DFT results

Crystal; Symmetry; Theory; Average distance from the V site to its 8 nearest neighbors [Å]
Hf2ZrVO8; C2/m; PBEsol; 2.093